Task: estimate the r2SCAN result for NbNi3Se4 (space group P-43m).
Answer: relative change in magnetic moment per unit volumetric strain, (dM/M)/(dV/V) 0.24 and bulk modulus of elasticity 45.3 GPa

Task: estimate the r2SCAN result for FeRuSi2 (space group P4/mmm).
Answer: relative change in magnetic moment per unit volumetric strain, (dM/M)/(dV/V) 6.08 and bulk modulus of elasticity 263 GPa

Q: What does r2SCAN give for Ni5CuAl2 (space group I4/mmm)?
A: The relative change in magnetic moment per unit volumetric strain, (dM/M)/(dV/V) is 1.90 and the bulk modulus of elasticity is 195 GPa.

Task: estimate the r2SCAN result for Mn2Co5Ga3 (space group R-3m).
Answer: relative change in magnetic moment per unit volumetric strain, (dM/M)/(dV/V) 1.15 and bulk modulus of elasticity 179 GPa

Q: What does r2SCAN give for CuMg(SeO4)2 (space group P2_1/c)?
A: The relative change in magnetic moment per unit volumetric strain, (dM/M)/(dV/V) is -0.01 and the bulk modulus of elasticity is 51.8 GPa.

Q: What does r2SCAN give for LaY3Co (space group C2/m)?
A: The relative change in magnetic moment per unit volumetric strain, (dM/M)/(dV/V) is 1.39 and the bulk modulus of elasticity is 42.3 GPa.

Task: estimate the r2SCAN result for Sc2Co2Zn (space group Immm).
Answer: relative change in magnetic moment per unit volumetric strain, (dM/M)/(dV/V) 3.08 and bulk modulus of elasticity 109 GPa

Q: What does r2SCAN give for Y2Fe2Ir3B4 (space group Fmmm)?
A: The relative change in magnetic moment per unit volumetric strain, (dM/M)/(dV/V) is 1.18 and the bulk modulus of elasticity is 196 GPa.

Task: estimate the r2SCAN result for La10Sn3Bi3 (space group P-62m).
Answer: relative change in magnetic moment per unit volumetric strain, (dM/M)/(dV/V) 0.90 and bulk modulus of elasticity 49.1 GPa

Task: estimate the r2SCAN result for Ba8ZnSn2 (space group C2/m).
Answer: relative change in magnetic moment per unit volumetric strain, (dM/M)/(dV/V) 0.56 and bulk modulus of elasticity 14.7 GPa

Task: estimate the r2SCAN result for Y5ScAl4 (space group P4/mmm).
Answer: relative change in magnetic moment per unit volumetric strain, (dM/M)/(dV/V) 0.35 and bulk modulus of elasticity 61.1 GPa

Task: estimate the r2SCAN result for MnTi3Se6 (space group R-3).
Answer: relative change in magnetic moment per unit volumetric strain, (dM/M)/(dV/V) 1.01 and bulk modulus of elasticity 49.3 GPa

Task: estimate the r2SCAN result for V2Co2Ir (space group P4/mbm).
Answer: relative change in magnetic moment per unit volumetric strain, (dM/M)/(dV/V) 7.54 and bulk modulus of elasticity 240 GPa

Q: What does r2SCAN give for Y2MnCoSi2 (space group P-4m2)?
A: The relative change in magnetic moment per unit volumetric strain, (dM/M)/(dV/V) is 1.23 and the bulk modulus of elasticity is 88.6 GPa.

Q: What does r2SCAN give for Ni2VS4 (space group Imma)?
A: The relative change in magnetic moment per unit volumetric strain, (dM/M)/(dV/V) is 3.03 and the bulk modulus of elasticity is 84.1 GPa.

Task: estimate the r2SCAN result for BaAgPdF6 (space group P1).
Answer: relative change in magnetic moment per unit volumetric strain, (dM/M)/(dV/V) 0.01 and bulk modulus of elasticity 57.9 GPa